First-principles data

ordered GaP0.75As0.25 (P-4m2, no. 115) | PBE+D3 (remark: without LO-TO splitting) | maximum zone-center phonon frequency (no LO-TO splitting): 372 cm^-1